DFT results

compound	symmetry	method	cell length a [Å]	lattice constant b [Å]	c lattice constant [Å]
AlBrI2	Cm, No. 8	r2SCAN+D3(BJ)	13.80	4.068	6.009